Computed values

cubic Cu3AsSe4 (P-43m) | HSEsol | calculated band gap: 0.00 eV [measured: Cu3AsSe4 (I-42m): band gap = 0.88 eV (298 K)]
trigonal RbCdYF6 (P312), constrained to the RbCdBiF6 lattice | r2SCANh | calculated band gap: 6.77 eV